Within PBEsol, Si: silicon with 3 O added and 1 Si removed, structure 38f54e is found to have an energy from the start of -1.06 eV.